Simulation summary

formula & space group & system & functional & remark & result \\
\hline
cubic SrTiO3 & Pm-3m & +2% uniaxial strain along [001], other dimensions held & vdW-DF & - & energy relative to the unstrained cell 3.901 meV/atom; uniaxial stress, positive in tension 5.140 GPa \\
rock-salt SiC & Fm-3m & +1% biaxial strain in the (001) plane & GFN1-xTB (tight binding) & - & energy relative to the unstrained cell 2.758 meV/atom; mean in-plane stress, positive in tension 4.655 GPa \\
Ni$_{4}$PtFe & P3m1, #156 & (0001) in-plane biaxial strain of +0.5% & PET-OMat-S (machine-learned potential) & - & energy relative to the unstrained cell 0.716 meV/atom; mean in-plane stress, positive in tension 1.888 GPa \\
Co$_{2}$HfSi & P4/mmm, #123 & -0.5% axial strain in the [110] direction & CHGNet 0.3.0 (machine-learned potential) & doubtful: it relaxed to a cell whose proportions differ from the given one's by over 8% & energy relative to the unstrained cell 0.140 meV/atom; uniaxial stress, positive in tension -0.605 GPa \\
ordered PbS$_{0.5}$Se$_{0.5}$ & P4/nmm, #129 & +1.5% (001) biaxial strain, out-of-plane dimension fixed & PBEsol & - & energy relative to the unstrained cell 5.519 meV/atom; mean in-plane stress, positive in tension 2.139 GPa \\
ordered AlP$_{0.5}$As$_{0.5}$ & P$\bar{4}$m2, #115 & shear strain of +4.5% between the [100] and [001] directions & PBE & - & energy relative to the unstrained cell 7.794 meV/atom; shear stress 2.503 GPa \\
tetragonal BTO & P4mm, #99 & uniaxial [100] strain of +2%, laterally clamped & LDA & - & energy relative to the unstrained cell 4.727 meV/atom; uniaxial stress, positive in tension 6.100 GPa \\
ordered Zn$_{0.5}$Cd$_{0.5}$Se$_{0.25}$Te$_{0.75}$ & R3m, #160 & (0001) in-plane biaxial strain of -3.6% & PBE & - & energy relative to the unstrained cell 21.83 meV/atom; mean in-plane stress, positive in tension -3.090 GPa \\
ordered Ge$_{0.25}$Si$_{0.75}$O$_{2}$ & P2/m, #10 & +3% axial strain in the [100] direction & PBEsol & - & energy relative to the unstrained cell 6.016 meV/atom; uniaxial stress, positive in tension 8.177 GPa \\
magnesia & - & uniaxial [110] strain of +1.5%, laterally clamped & CHGNet 0.3.0 (machine-learned potential) & - & energy relative to the unstrained cell 1.637 meV/atom; uniaxial stress, positive in tension 3.579 GPa \\
ReMoS$_{2}$Te$_{2}$ & - & atomically thin sheet, uniaxial strain of -1.2% parallel to the shortest primitive vector & PET-OMAD-S (machine-learned potential) & - & energy relative to the unstrained cell 2.881 meV/atom; uniaxial stress, positive in tension 0.890 N/m \\
Sb4Te3Se3 & Cm & -2.25% biaxial strain in the (001) plane, other dimensions held & LDA & doubtful & energy relative to the unstrained cell 10.48 meV/atom \\
SiO2 & P6222 & +1% biaxial strain in the (0001) plane & PBE & - & energy relative to the unstrained cell 1.218 meV/atom; mean in-plane stress, positive in tension 1.465 GPa \\
ordered In$_{0.375}$Ga$_{0.375}$Al$_{0.25}$As & P3m1, #156 & (0001) in-plane biaxial strain of +1.2% & PET-OMat-S (machine-learned potential) & - & energy relative to the unstrained cell 2.839 meV/atom; mean in-plane stress, positive in tension 1.423 GPa \\
Sn$_{4}$Cu & Ccce, #68 & (001) in-plane biaxial strain of +2% & PBE & - & energy relative to the unstrained cell 4.993 meV/atom; mean in-plane stress, positive in tension 1.518 GPa \\
zinc(II) oxide & - & shear strain of +1.8% between the [0001] and [11$\bar{2}$0] directions & PBE & - & energy relative to the unstrained cell 0.468 meV/atom; shear stress 0.666 GPa \\
Pt$_{3}$IrMo$_{4}$ & Pmm2, #25 & (001) in-plane biaxial strain of -0.75% & LDA & doubtful & energy relative to the unstrained cell 3.516 meV/atom \\
ordered Ga$_{1.5}$Al$_{0.5}$NP & Cm, #8 & shear strain of +0.75% between the [010] and [100] directions & PET-MAD-S 1.6 (machine-learned potential) & - & energy relative to the unstrained cell 0.108 meV/atom; shear stress 0.329 GPa \\
ordered InP$_{0.5}$Sb$_{0.5}$ & R3m, #160 & shear strain of +1.5% between the [1$\bar{1}$00] and [11$\bar{2}$0] directions & PBEsol & - & energy relative to the unstrained cell 0.389 meV/atom; shear stress 0.335 GPa \\
BiSbTe3 & - & sheet, +0.8% biaxial strain in its plane & LDA & - & energy relative to the unstrained cell 0.878 meV/atom; mean in-plane stress, positive in tension 0.613 N/m \\
Lu2ScInN4 & I-4m2 & -1.5% biaxial strain in the (110) plane & PBEsol & - & energy relative to the unstrained cell 7.890 meV/atom; mean in-plane stress, positive in tension -6.462 GPa \\
MoW$_{2}$O$_{9}$ & Cmmm, #65 & -1% axial strain in the [100] direction & PET-OMat-S (machine-learned potential) & - & energy relative to the unstrained cell 1.649 meV/atom; uniaxial stress, positive in tension -3.433 GPa \\
ordered Sn$_{0.25}$Si$_{0.75}$ & Fmm2, #42 & +1.5% (010) biaxial strain, out-of-plane dimension fixed & PBEsol & - & energy relative to the unstrained cell 5.458 meV/atom; mean in-plane stress, positive in tension 2.390 GPa \\
NiCo$_{3}$Si$_{4}$ & R3, #146 & +1.5% axial strain in the [1$\bar{1}$00] direction & SevenNet-0 (machine-learned potential) & - & energy relative to the unstrained cell 1.542 meV/atom; uniaxial stress, positive in tension 2.949 GPa \\
CuLiB$_{2}$C$_{2}$ & Imm2, #44 & +1.6% axial strain in the [001] direction & PBEsol & - & energy relative to the unstrained cell 3.116 meV/atom; uniaxial stress, positive in tension 7.955 GPa \\
InAl$_{5}$Sb$_{6}$ & P31m, #157 & (0001) in-plane biaxial strain of +2% & LDA & - & energy relative to the unstrained cell 8.440 meV/atom; mean in-plane stress, positive in tension 2.238 GPa \\
FeSeS & Pmn2$_{1}$, #31 & (100) in-plane biaxial strain of -2.4% & PBEsol & - & energy relative to the unstrained cell 19.06 meV/atom; mean in-plane stress, positive in tension -8.914 GPa \\
NbTa$_{5}$N$_{3}$ & Cm, #8 & (001) in-plane biaxial strain of -1% & MACE-MPA-0 (machine-learned potential) & - & energy relative to the unstrained cell 3.371 meV/atom; mean in-plane stress, positive in tension -3.970 GPa \\
chalcopyrite copper indium diselenide & - & shear strain of +1.5% between the [100] and [001] directions & LDA & - & energy relative to the unstrained cell 0.500 meV/atom; shear stress 0.450 GPa \\
AlInCdO$_{4}$ & R3m, #160 & shear strain of +2.25% between the [11$\bar{2}$0] and [0001] directions & PET-OMat-S+D3(BJ) (machine-learned potential) & - & energy relative to the unstrained cell 0.427 meV/atom; shear stress 0.588 GPa \\
trigonal selenium & - & (0001) in-plane biaxial strain of +1% & r2SCAN+D3(BJ) & - & energy relative to the unstrained cell 0.199 meV/atom; mean in-plane stress, positive in tension 0.190 GPa \\
ordered W$_{0.5}$Mo$_{0.5}$S$_{2}$ & P$\bar{6}$m2, #187 & -2.4% axial strain in the [11$\bar{2}$0] direction & PET-OMAD-S+D3(BJ) (machine-learned potential) & - & energy relative to the unstrained cell 7.360 meV/atom; uniaxial stress, positive in tension -6.045 GPa \\